First-principles data

GdCuCr₄S₈ (#216) | r2SCAN | theoretical density: 4.22 g/cc | decomposition energy (negative if stable): 66 meV atom⁻¹ | cohesive energy (E_coh): 4.39 eV per atom